Computed values

Compound & System & Method & Remark & Result \\
\hline
antipolar o-Hf$_{0.5}$Zr$_{0.5}$O$_{2}$ (001) film (Pbca, freestanding, 6 cation layers thick) & indexed on a 10.0 × 5.2 × 5.1 Å cell, Hf and Zr in alternate planes, with 2 H2O taken up on each face per 53 Å² cell & r²SCAN+rVV10 & this method missed its lab check & surface energy (mean of both faces, relative to the crystal and free H2O at 0 K) 0.63 J/m2; ΔE$_{ads}$ per H$_{2}$O vs. the bare slab (exothermic if negative) -2.458 eV \\
substrate-free ZrO$_{2}$ film 5 cation layers thick, cut parallel to the (101) plane of the tetragonal P42/nmc crystal & indexed on a 3.6 × 3.6 × 5.2 Å cell, 1×2 cell, bare & r²SCAN+rVV10 & not checked against measurements & surface energy (mean of both faces) 1.44 J/m2; relative energy ΔE referenced to monoclinic P21/c bulk 470.2 meV per cation; total energy of the corresponding bulk phase relative to the bulk m-phase (P21/c) 60.9 meV per cation; magnitude of the vacuum-level offset between the two faces 0.00 eV \\
free-standing (001) slab of nonpolar orthorhombic (Pbcn) HfO$_{2}$ with 6 cation layers & indexed on a 4.9 × 5.7 × 5.2 Å cell, with 2 H2O taken up on each face per 28 Å² cell & one-shot HSE06 on r²SCAN+rVV10 orbitals and geometries & the same calculation in r2SCAN+rVV10 missed its lab check & surface energy (mean of both faces, relative to the crystal and free H2O at 0 K) -0.14 J/m2; ΔE$_{ads}$ per H$_{2}$O vs. the bare slab (exothermic if negative) -1.565 eV \\
free-standing (110) film of 8 cation layers cut from zinc blende (F-43m) AlN & indexed on a 4.4 × 4.4 × 4.4 Å cell, bare & LDA on r²SCAN+rVV10 geometries & not checked against measurements & surface energy (mean of both faces) 2.59 J/m2; energy above the bulk wurtzite phase (P63mc) 590.1 meV per cation; energy of the crystal that it was cut from relative to the bulk wurtzite (P63mc) phase 45.3 meV per cation; magnitude of the vacuum-level offset between the two faces 0.00 eV \\